Calculated properties

[r2SCAN] tetragonal intermetallic Sc2TiAl9 (P4/mmm): shear modulus = 78.3 GPa, Young's modulus = 186 GPa, Poisson ratio = 0.19, density = 3.19 g/cm³, hydrostatic bulk modulus = 101 GPa, universal anisotropy index = 0.00
[r2SCAN] orthorhombic Ho(TeO3)Cl (Pnma): shear modulus = 21.2 GPa, Young's modulus = 55.1 GPa, Poisson ratio = 0.30, density = 5.40 g/cm³, hydrostatic bulk modulus = 37.1 GPa, universal anisotropy index = 5.6
[r2SCAN] orthorhombic intermetallic La3Sc5 (Cmmm): shear modulus = 22.6 GPa, Young's modulus = 56.8 GPa, Poisson ratio = 0.26, density = 4.60 g/cm³, hydrostatic bulk modulus = 39.1 GPa, universal anisotropy index = 4.8
[r2SCAN] tetragonal intermetallic LaSc4Ga5 (P4/mmm): shear modulus = 36.3 GPa, Young's modulus = 94.0 GPa, Poisson ratio = 0.30, density = 5.51 g/cm³, hydrostatic bulk modulus = 76.5 GPa, universal anisotropy index = 3.8